Simulation summary

Q: What does HSE06 on r2SCAN geometries give for an O atom (bonded to 2 In and 1 Zn; 3.85 Å from the defect) at interstitial H (charge -1; as H on metal; nearest metals In at 1.8 Å, Ga at 2.7 Å, Zn at 2.8 Å, Ga at 3.1 Å and In at 3.3 Å) in amorphous InGaZnO4 of low density (4.75 g/cm³) (remark: such values missed their lab check; a learned potential made the glass; usually not the lowest form at this charge)?
A: The ¹⁷O QCC (C_Q) is 5.61 MHz.